{"compound": "Sr2Pd4BiSb3", "space_group": "P-4m2, #115", "method": "HSE06", "calculated E_gap [eV]": 0.00}